{"formula": "Be2Hg2Se3Te", "sg": "R3m", "xc": "HSE06", "formation energy from the elements [eV atom⁻¹]": -0.41}
{"formula": "NbNiCo4", "sg": "F-43m", "xc": "r²SCAN+rVV10", "formation energy from the elements [eV atom⁻¹]": -0.03}
{"formula": "ScLiS2", "sg": "R-3m", "xc": "PBEsol", "formation energy from the elements [eV atom⁻¹]": -1.63}
{"formula": "Cd3Zn5S8", "sg": "P3m1", "xc": "PET-OMat-S (machine-learned potential)", "formation energy from the elements [eV atom⁻¹]": -0.73}
{"formula": "MoNb2Si2", "sg": "P4/mbm", "xc": "r2SCAN", "formation energy from the elements [eV atom⁻¹]": -0.60}
{"formula": "CoNiW2P4", "sg": "P-3m1", "xc": "PBEsol", "formation energy from the elements [eV atom⁻¹]": -0.61}
{"formula": "Sc4Bi3Te", "sg": "Cmmm", "xc": "LDA", "formation energy from the elements [eV atom⁻¹]": -0.96}
{"formula": "MgHg2Zn3Te6", "sg": "P3m1", "xc": "r2SCAN", "formation energy from the elements [eV atom⁻¹]": -0.49}
{"formula": "Sn3PtS3Se5", "sg": "P3m1", "xc": "rev-vdW-DF2", "remark": "doubtful: it includes the strain energy of another functional's geometry", "formation energy from the elements [eV atom⁻¹]": -0.38}
{"formula": "SnS2", "sg": "I4/mcm", "xc": "SCAN+rVV10", "formation energy from the elements [eV atom⁻¹]": -0.25, "experiment": "SnS2 (trigonal, P-3m1): formation enthalpy = -168 kJ/mol"}
{"formula": "CdPSeTe2", "sg": "C2/m", "xc": "r²SCAN+D4", "formation energy from the elements [eV atom⁻¹]": -0.22}
{"formula": "PtNi7", "sg": "Fm-3m", "xc": "RPA@PBEsol", "remark": "doubtful: it includes the strain energy of another functional's geometry", "formation energy from the elements [eV atom⁻¹]": -0.08}
{"formula": "MgPb3SnTe5", "sg": "R3m", "xc": "PBEsol", "formation energy from the elements [eV atom⁻¹]": -0.44}
{"formula": "GaVO4", "sg": "Cmcm", "xc": "PBEsol", "formation energy from the elements [eV atom⁻¹]": -2.20}
{"formula": "Ca3BeN2O", "sg": "P4/mmm", "xc": "LDA", "formation energy from the elements [eV atom⁻¹]": -1.81}
{"formula": "Li3PO4", "sg": "P-43m", "xc": "revTPSS", "formation energy from the elements [eV atom⁻¹]": -2.26, "experiment": "Li3PO4 (phase not stated): formation enthalpy = -2095.8 kJ/mol (298.15 K)"}
{"formula": "BaPdF6", "sg": "Fm-3m", "xc": "PBEsol", "formation energy from the elements [eV atom⁻¹]": -2.33}
{"formula": "InGa3S2Se4", "sg": "P1", "xc": "HSE06", "formation energy from the elements [eV atom⁻¹]": -0.70}
{"formula": "Ag3P", "sg": "Pmmn", "xc": "PBEsol", "formation energy from the elements [eV atom⁻¹]": 0.15}
{"formula": "Ga3PAs2", "sg": "I4/mmm", "xc": "TM", "remark": "doubtful: it includes the strain energy of another functional's geometry", "formation energy from the elements [eV atom⁻¹]": -0.05}
{"formula": "Y2Zr2Zn3Cd", "sg": "I4mm", "xc": "PET-MAD-S 1.6 (machine-learned potential)", "formation energy from the elements [eV atom⁻¹]": -0.28}
{"formula": "MoRh", "sg": "P4/mmm", "xc": "PBEsol", "formation energy from the elements [eV atom⁻¹]": -0.20}
{"formula": "ZnCd3O8", "sg": "R-3", "xc": "PBEsol", "formation energy from the elements [eV atom⁻¹]": -0.61}
{"formula": "WTiSe3Te", "sg": "P3m1", "xc": "OFR2", "remark": "doubtful: it includes the strain energy of another functional's geometry", "formation energy from the elements [eV atom⁻¹]": -0.68}
{"formula": "K2MgGeSe4", "sg": "I-42m", "xc": "SevenNet-0 (machine-learned potential)", "formation energy from the elements [eV atom⁻¹]": -0.98}
{"formula": "Hf2Al", "sg": "P-62m", "xc": "SOGGA", "formation energy from the elements [eV atom⁻¹]": -0.20}
{"formula": "TaGeSi", "sg": "F222", "xc": "LAK", "formation energy from the elements [eV atom⁻¹]": -0.16}
{"formula": "W3Ge", "sg": "Pm-3n", "xc": "PBEsol", "formation energy from the elements [eV atom⁻¹]": 0.11}
{"formula": "Mg2ZrO4", "sg": "C2/m", "xc": "LDA", "formation energy from the elements [eV atom⁻¹]": -3.14}
{"formula": "RhSn2", "sg": "Fm-3m", "xc": "mBEEF", "formation energy from the elements [eV atom⁻¹]": -0.53}
{"formula": "Au4Se4Br3Cl", "sg": "P1", "xc": "PBEsol", "formation energy from the elements [eV atom⁻¹]": -0.18}
{"formula": "Sr6CuN", "sg": "C2/m", "xc": "PET-MAD-S 1.6 (machine-learned potential)", "formation energy from the elements [eV atom⁻¹]": -0.19}